Q: What does DFT (r2SCAN) give for InGa2AsSb2 in I-4m2, tetragonal?
A: The enthalpy of formation is -0.25 eV per atom.